{"formula": "SrBaZr2O6", "sg": "P4/mmm, No. 123", "case": "+1.5% [100] uniaxial strain", "xc": "PET-OMAD-S+D3(BJ) (machine-learned potential)", "volume [Å³/atom]": 14.2}